Calculated properties

germanium(IV) oxide (space group Pa-3, no. 205)
functional: HSE06
calculated band gap: 3.15 eV
experiment: GeO2 (rutile, P42/mnm): band gap = 4.68 eV

strontium aluminum hydride Sr2AlH7 (space group C2/c, no. 15)
functional: HSE06
calculated band gap: 4.10 eV

Sc2TeS2 (space group Immm, no. 71)
functional: r2SCAN+rVV10
formation energy: -1.93 eV/atom

Mg2HgZn2Se5 (space group C2), temperature: 900, bands: hse06, carriers: electrons, doping: 19
functional: phonons at Γ and the response to a field (r2SCAN+rVV10)
static permittivity, as AMSET was given it: 9.7
polar phonon's effective energy: 23 meV

Ag2CdSiSe4 (space group I-4, no. 82)
functional: r2SCAN+rVV10
density: 5.51 g/cm³
energy above competing phases: 18 meV/atom
cohesive energy: 3.33 eV/atom

RaCu2O3 (space group Cmmm)
functional: r2SCAN+U
magnetic moment: 0.00 μB/atom

copper platinum fluoride CuPtF6 (space group P-1, no. 2)
functional: r²SCAN
shear modulus: 18 GPa
Young's modulus: 48 GPa

Sr5Si2N6 (space group C2/c, no. 15)
functional: r²SCAN
magnetic moment: 0.00 μB/atom

Ba2PdGa7 intermetallic (space group P-4m2, no. 115), (112) surface plane
functional: r²SCAN
work function: 3.49 eV

KPd2O3 (space group R-3m)
functional: r²SCAN
magnetic moment: 0.00 μB/atom

GeS (space group Cmc21), (010) surface
functional: r2SCAN+rVV10
surface energy: 0.24 J/m2

LaNb7O12 (space group P21/c)
functional: r2SCAN+rVV10
magnetic moment: 0.00 μB/atom